According to r²SCAN on HSE06 geometries, interstitial C next to interstitial H in 4H-SiC in P63mc (4H polytype, charge 0, spin 1/2, about Cs symmetry) has a net spin on all the C atoms of 0.82 electrons, a net spin on all the H atoms of 0.00 electrons and a net spin on all the Si atoms of 0.17 electrons.